Q: What does DD-r2SCANH give for a neutral Pb-on-Th antisite in Rb2ThPbS4 [P2/m] (32-atom cell)?
A: The largest on-site spin moment is 0.274 μ_B.

Task: estimate the r2SCAN+rVV10 result for the (0001) surface of FeCuO3 (iron copper oxide) [R-3] (4.5 Å thick) (remark: not the ground state).
Answer: largest on-site spin moment 2.023 μ_B